Calculated properties

Compound  Case  Functional  Remark  Product-state length of the new C-La bond [Å]
LaF3(0001) facet  ligand transfer F* + Si(CH3)4 → CH3* + SiF(CH3)3, which hands CH3 to a top La atom (originally bonded to 9 F), in-plane supercell area: 1.33 nm2  r2SCAN+rVV10  other bonds change too  2.76